formula	symmetry	theory	surface energy [J/m²]
SrCa2SbI3(210)	P4/mmm, No. 123	DFT-r2SCAN	0.3